First-principles data

| formula | symmetry | case | theory | remark | result | observed |
|---|---|---|---|---|---|---|
| Ta2BaKO6 | No. 225 | - | DFT (PBEsol) | - | lowest zone-centre optic mode frequency (negative when imaginary) 126.1 1/cm | - |
| Zn2AgNi2Ca | No. 164 | - | HSE03 | - | C33 66.56 GPa; C44 26.99 GPa; Poisson's ratio (Hill) 0.321; polycrystalline P-wave velocity 4.021 km s⁻¹; aggregate shear-wave velocity V_S 2.065 km s⁻¹; Debye characteristic temperature from elastic data 267.6 K | - |
| Pb4SnSe3Te2 | R3m | - | optB88-vdW | doubtful: the cells may differ in a second way, such as a distortion that only some of them made, so their differences needn't come from the stated change | calculated min. direct gap 0.442 eV | - |
| rocksalt table salt | - | under biaxial strain of +0.8% in the (110) plane | QSGW | - | calculated min. direct gap 9.320 eV | unstrained NaCl (Fm-3m): band gap = 9.0 eV |
| ZnSc2GeN4 | No. 82 | under biaxial strain of +1.6% in the (110) plane | DFT (PBEsol) | - | ΔE vs. the undeformed cell 4.614 meV per atom; mean in-plane stress (negative in compression) 3.689 GPa | - |
| MgGa2GeN4 | I-42m | -1% uniaxial strain along [001] | hybrid DFT (HSE06) | - | ⟨ε_⊥⟩ 0.374 % | - |
| InAgMgSe3 | No. 8 | - | MACE-MPA-0 (machine-learned potential) | - | bulk modulus B_0 42 GPa | - |
| NiCo4Sc5 | No. 123 | +0.8% axial strain in the [100] direction | DFT (PBEsol) | - | lowest zone-centre optic mode frequency (negative when imaginary) 65.15 1/cm | - |
| K2Na2SSe | No. 99 | - | DD-RSH-CAM | - | calculated energy gap 3.3 eV | - |
| platinum digermanide | No. 58 | - | SG4 | - | DOS near E_F (about ±0.2 eV) 0.369 states/eV per atom | - |
| In3Pd2 | No. 164 | +1% axial strain in the [11-20] direction | DFT (PBEsol) | - | average volume per atom 20 Å^3/atom | - |
| Hf2SiO | P63/mmc | +1.5% biaxial strain in the (0001) plane | SG4 | - | lowest zone-centre optic mode frequency (negative when imaginary) 61.19 1/cm | - |